DD-PBE0 on HSE06 geometries predicts that the H–H complex (H_i–H_i) in tetragonal O4SiZr [I41/amd] (charge +1, spin 1/2, about C1 symmetry, nucleus: Zr with 8 O at 2.16 to 2.49 Å, with the most spin) (remark: hardly checked against measurements for such a metal; this charge is never the stable one; the orbital term is left out, and may be large; the isotropic part lacks core polarization) has a ⁹¹Zr anisotropic hyperfine coupling constant b (A∥ = a + 2b) of 25.4 MHz. r2SCAN on HSE06 geometries gives substitutional Nb on the Zr site (Nb_Zr) in monoclinic O2Zr (charge 0, spin 1/2, about C1 symmetry, nucleus: Zr with 7 O at 2.05 to 2.28 Å, 3.43 Å from the atom with the most spin) (remark: hardly checked against measurements for such a metal; the isotropic part lacks core polarization; in a test radical the isotropic part was over 25% off the all-electron value) a ⁹¹Zr anisotropic hyperfine coupling constant b (A∥ = a + 2b) of -0.50 MHz. HSE predicts that N on O's site next to Sc on Hf's site in HfZrO4 [Pc] (polar orthorhombic phase, Hf and Zr in alternate (001) planes, charge +1, spin 1/2, on the O site with 2 Hf and 1 Zr at a mean 2.11 Å, about C1 symmetry, nucleus: Zr with 7 O at 2.04 to 2.44 Å, 3.25 Å from the atom with the most spin) (remark: the isotropic part lacks core polarization) has a ⁹¹Zr anisotropic hyperfine coupling constant b (A∥ = a + 2b) of -2.07 MHz. DD-PBE0 on HSE06 geometries gives O on N's site next to Zr on Al's site in wurtzite AlN [P63mc] (charge -1, spin 1/2, about Cs symmetry, nucleus: Zr with 1 O at 2.11 Å and 4 N at 2.11 to 2.80 Å, part of the defect and with the most spin) (remark: hardly checked against measurements for such a metal; the orbital term is left out, and may be large; the isotropic part lacks core polarization) a ⁹¹Zr anisotropic hyperfine coupling constant b (A∥ = a + 2b) of 15.4 MHz. DD-PBE0 on HSE06 geometries gives the In–Zr complex (In_Hf–Zr_Hf) in monoclinic HfO2 (charge +1, spin 1, about C1 symmetry, nucleus: Zr with 7 O at 2.04 to 2.22 Å, part of the defect, 2.15 Å from the atom with the most spin) (remark: the isotropic part lacks core polarization) a ⁹¹Zr anisotropic hyperfine coupling constant b (A∥ = a + 2b) of -0.29 MHz. HSE gives the Hf–Zr complex (Hf_Si–Zr_Si) in alpha-quartz O2Si [P3221] (charge -1, spin 1/2, about C1 symmetry, nucleus: Zr with 4 O at 1.97 to 2.00 Å, part of the defect and with the most spin) (remark: hardly checked against measurements for such a metal; a lower, rearranged state exists; the orbital term is left out, and may be large; the isotropic part lacks core polarization) a ⁹¹Zr anisotropic hyperfine coupling constant b (A∥ = a + 2b) of -12.3 MHz. r2SCAN on HSE06 geometries predicts that the Li–Zr complex (Li_Ga–Zr_Ga) in beta-Ga2O3 [C2/m] (charge 0, spin 1/2, on the Ga site with 4 O at a mean 1.84 Å and the Ga site with 6 O at a mean 2.00 Å, about C1 symmetry, nucleus: Zr with 6 O at 1.92 to 2.29 Å, part of the defect, 4.48 Å from the atom with the most spin) (remark: the isotropic part lacks core polarization; in a test radical the isotropic part was over 25% off the all-electron value) has a ⁹¹Zr anisotropic hyperfine coupling constant b (A∥ = a + 2b) of -0.21 MHz. PBEsol on HSE06 geometries predicts that Zr on Al's site next to Zr on Al's site in α-Al2O3 [R-3c] (charge +1, spin 1/2, about D3 symmetry, nucleus: Zr with 6 O at 2.02 to 2.16 Å, part of the defect and with the most spin, mean of 2 alike) (remark: hardly checked against measurements for such a metal; the orbital term is left out, and may be large; the isotropic part lacks core polarization) has a ⁹¹Zr anisotropic hyperfine coupling constant b (A∥ = a + 2b) of -10.7 MHz.